{"formula": "freestanding ZnO thin film with (0001) orientation and 6 cation layers derived from the wurtzite structure (P63mc)", "case": "(2×2) cell, NH2⁻(ads) on the (+) face, H⁺(ads) on the (−) face, 4 of each per 36 Å²", "xc": "PBEsol on r²SCAN+rVV10 geometries", "remark": "not checked against measurements; includes the effect of the field from its faces' net charge", "surface excess energy per unit area relative to the parent crystal and gaseous NH3 at 0 K, averaged over both sides [J m-2]": 0.838, "energy relative to bulk wurtzite (P63mc) and isolated NH3 at 0 K [meV per cation]": 157.7}
{"formula": "free-standing (011)-oriented film of polar orthorhombic HfO2 (Pmn21, 5 cation layers thick)", "case": "hkl in the 3.4 × 5.1 × 3.8 Å cell setting, NH-for-O substitution at 2 per 43 Å² on each face", "xc": "LDA on r²SCAN+rVV10 geometries", "remark": "not checked against measurements; includes the effect of the field from its faces' net charge; it may have no barrier to the lower form; only metastable", "surface excess energy per unit area, averaged over the top and bottom surfaces and referenced to the crystal and free NH3 and H2O at 0 K [J m-2]": 2.485, "energy with respect to the bulk monoclinic (P21/c) phase and isolated NH3 and H2O molecules at 0 K [meV per cation]": 774.6}
{"formula": "freestanding (101)-oriented ZrO2 thin film 5 cation layers thick, cut from the ferroelectric orthorhombic Pca2_1 phase", "case": "uncapped clean surfaces, c-axis polar", "xc": "r²SCAN on r²SCAN+rVV10 geometries", "remark": "not checked against measurements; includes the effect of the field from its faces' net charge; it may have no barrier to the lower form; only metastable", "surface excess energy per unit area relative to the parent crystal, averaged over both sides [J m-2]": 1.786, "total energy relative to the bulk m-phase (P21/c) [meV per cation]": 876.7}